r²SCAN+rVV10 gives a neutral Si-on-Ni antisite defect in Hf₂Ni₄Si₄Ti [Immm] (33 atoms per supercell, pure elements as reference) a defect formation energy of 1.8 eV.

DFT-PBEsol gives a neutral vacant In site (site 2 of 5) in As₂GaIn₅Sb₄ [Pm] (24 atoms per supercell, pure elements as reference) a defect formation energy of 0.7 eV.

DFT-r2SCAN predicts that the neutral H interstitial in NbPt [P4/mmm] (Nb-rich case, periodic cell with 32 atoms) has a defect formation energy of 0.2 eV.

DFT-PBEsol gives a neutral vacant Sb site (site 1 of 8) in Al₂Ga₅InSb₈ [P1] (32 atoms per supercell, pure elements as reference) a defect formation energy of 2.6 eV.

SevenNet-l3i5 (machine-learned potential) predicts that a neutral vacant Al site (site 1 of 5) in Al₅As₃GaP₃ [Pmm2] (24 atoms per supercell, pure elements as reference) has a defect formation energy of 2.8 eV.

r²SCAN+rVV10 predicts that a neutral vacant Al site (site 1 of 2) in Al₂GaInN₄ [P-42c] (32 atoms per supercell, pure elements as reference) has a defect formation energy of 9.5 eV.

WC predicts that a neutral Rh-on-Ca antisite defect in AlCa₂Rh₃Si₄ [P-4m2] (30 atoms per supercell, pure elements as reference) (remark: doubtful: it includes the strain energy of another functional's geometry) has a defect formation energy of 2.2 eV.

PET-MAD-S 1.6 (machine-learned potential) predicts that a neutral vacant Ir site (6-fold site) in B₂Ir₇Y₃ [C2/m] (36 atoms per supercell, pure elements as reference) has a defect formation energy of 2.8 eV.

DFT-HSE06 predicts that a neutral vacant O site (site 3 of 3) in double perovskite La₂LiMoO₆ (40 atoms per supercell, pure elements as reference) has a defect formation energy of 5.0 eV.

r²SCAN+D3(BJ)-ATM gives a neutral vacant Sc site (14-fold site) in P₄Rh₇Sc₃ [C2/m] (28 atoms per supercell, pure elements as reference) (remark: doubtful: it includes the strain energy of another functional's geometry) a defect formation energy of 3.9 eV.

PET-MAD-S 1.6 (machine-learned potential) gives a neutral Pt-on-Zr antisite defect in CuPt₆Zr [P4/mmm] (32 atoms per supercell, pure elements as reference) a defect formation energy of 4.9 eV.

DFT (LDA) gives a neutral vacant Ti site (11-fold site) in Te₂Ti₆Zn [P-62m] (27 atoms per supercell, pure elements as reference) a defect formation energy of 1.5 eV.

DFT-HSE06 predicts that a neutral vacant Si site in AsLaRu₂Si [I4mm] (25 atoms per supercell, pure elements as reference) (remark: doubtful: it includes the strain energy of another functional's geometry) has a defect formation energy of 4.9 eV.

PET-OMat-S (machine-learned potential) predicts that a neutral Pt-on-Ge antisite (4-fold site) in La2Pt4AlGe3 [P-4m2] (30-atom cell, from the pure elements) has a defect formation energy of 0.7 eV.

DFT-HSE06 gives a neutral vacant Fe site in FeGe₂RuSr [I-4m2] (25 atoms per supercell, pure elements as reference) (remark: doubtful: it includes the strain energy of another functional's geometry) a defect formation energy of 0.9 eV.

DFT-PBEsol gives a neutral vacant Ga site (8-fold site) in Ga₄PdSc₅ [P4/mmm] (40 atoms per supercell, pure elements as reference) a defect formation energy of 1.4 eV.

SevenNet-0 (machine-learned potential) predicts that a neutral Li interstitial in Pb4S2SeTe [P-1] (32-atom cell, from the pure elements) has a defect formation energy of -1.0 eV.

MACE-MPA-0 (machine-learned potential) predicts that a neutral Co-on-Fe antisite defect in CoFePd₂ [I4/mmm] (32 atoms per supercell, pure elements as reference) has a defect formation energy of 0.3 eV.

DFT-r2SCAN gives a neutral Pb-on-Se antisite defect (site 1 of 4) in Pb₆Se₇Sn [C2/m] (42 atoms per supercell, pure elements as reference) a defect formation energy of 3.1 eV.

DFT-r2SCAN gives a neutral vacant Br site in BrSbSr₂ [R-3m] (28 atoms per supercell, pure elements as reference) (remark: doubtful) a defect formation energy of 4.4 eV.

MACE-MPA-0 (machine-learned potential) gives a neutral vacant Al site (site 2 of 3) in Al₄InSr₂Zn₃ [P-4m2] (30 atoms per supercell, pure elements as reference) a defect formation energy of 1.2 eV.

AM05 predicts that a neutral Mg-on-Cu antisite defect (site 2 of 2) in AlCu₆Mg [P-6m2] (24 atoms per supercell, pure elements as reference) (remark: doubtful: it includes the strain energy of another functional's geometry) has a defect formation energy of 0.6 eV.

PET-OMat-S (machine-learned potential) gives a neutral vacant K site in AsI₆KNa₂ [R3] (40 atoms per supercell, pure elements as reference) a defect formation energy of 3.0 eV.

PET-OMat-S (machine-learned potential) predicts that a neutral Te vacancy in Y5SnTe4 [I4/m] (30-atom cell, from the pure elements) has a defect formation energy of 3.4 eV.